First-principles data

* β-Si3N4, Ti_Si defect, charge -2, spin 1, about Cs symmetry, nucleus: Ti with 5 N at 1.96 to 2.67 Å, part of the defect and with the most spin: hybrid DFT (HSE06) net spin on the atom (in its Voronoi cell) 1.469 electrons, net s spin on the atom (in its PAW sphere) 0.011 electrons, net p spin on the atom (in its PAW sphere) 0.015 electrons, net d spin on the atom (in its PAW sphere) 1.347 electrons
* low quartz (SiO2), Mg_Si defect, charge -1, spin 1/2, about C1 symmetry, nucleus: Si with 4 O at 1.60 to 1.65 Å, 1.65 Å from the atom with the most spin: r2SCAN on HSE06 geometries (remark: HSE06, which gave the structure, may spread the hole too far) net spin on the atom (in its Voronoi cell) -0.006 electrons
* Si, (Sn_Si + H_i) complex, charge 0, spin 1/2, about C3v symmetry, nucleus: Si with 4 Si at 2.34 to 2.36 Å and 1 H at 2.69 Å, 3.84 Å from the atom with the most spin, mean of 3 alike: DD-PBE0 on HSE06 geometries (remark: this charge is never the stable one; sensitive to the k-mesh) net spin on the atom (in its Voronoi cell) 0.033 electrons
* monoclinic HfO2 in P21/c, S on O's site, charge -1, spin 1/2, on the O site with 3 Hf at a mean 2.08 Å, about C1 symmetry, nucleus: Hf with 7 O at 2.06 to 2.27 Å, 3.13 Å from the atom with the most spin: r2SCAN on HSE06 geometries net spin on the atom (in its Voronoi cell) 0.168 electrons
* 4H-SiC in P63mc, vacancy of Si, 4H polytype, charge -2, spin 1, on the quasi-cubic site of Si, about Cs symmetry, nucleus: Si with 4 C at 1.83 to 1.90 Å, 1.83 Å from the atom with the most spin: hybrid DFT (HSE06) (remark: not fully relaxed) net spin on the atom (in its Voronoi cell) 0.009 electrons, net s spin on the atom (in its PAW sphere) -0.003 electrons, net p spin on the atom (in its PAW sphere) -0.007 electrons, net d spin on the atom (in its PAW sphere) 0.011 electrons
* rutile GeO2 in P42/mnm, no. 136, V_Ge defect, charge 0, spin 1, about Cs symmetry, nucleus: Ge with 6 O at 1.78 to 2.13 Å, 2.83 Å from the atom with the most spin: r2SCAN on HSE06 geometries (remark: a lower, rearranged state exists; the state is in doubt; the ground state is unsure) net spin on the atom (in its Voronoi cell) 0.011 electrons
* sinoite (Si2N2O), Cu_Si defect, charge -2, spin 1/2, about C1 symmetry, nucleus: Si with 1 O at 1.64 Å and 3 N at 1.65 to 1.74 Å, 2.93 Å from the atom with the most spin: PBEsol on HSE06 geometries net spin on the atom (in its Voronoi cell) 0.005 electrons
* monoclinic HfZrO4 (hafnium zirconium oxide) in Pc, no. 7, O_i defect, polar orthorhombic phase, Hf and Zr in alternate (001) planes, charge +1, spin 1/2, about C1 symmetry, nucleus: Hf with 7 O at 2.04 to 2.22 Å, 2.14 Å from the atom with the most spin: DD-PBE0 on HSE06 geometries (remark: this charge is never the stable one) net spin on the atom (in its Voronoi cell) -0.003 electrons
* zinc-blende SiGe in F-43m, interstitial Si, an ordered alloy, charge -1, spin 1/2, about C1 symmetry, nucleus: Si with 4 Si at 2.35 to 2.46 Å and 1 Ge at 2.53 Å, part of the defect, 2.53 Å from the atom with the most spin: r2SCAN on HSE06 geometries (remark: the state is in doubt; probably depends on the cell's size) net spin on the atom (in its Voronoi cell) 0.026 electrons
* InGaZnO4 in P2/m, interstitial N, Ga and Zn ordered in rows, charge +2, spin 1/2, about Cs symmetry, nucleus: In with 6 O at 2.11 to 2.23 Å, 4.46 Å from the atom with the most spin, mean of 2 alike: PBEsol on HSE06 geometries net spin on the atom (in its Voronoi cell) 0.001 electrons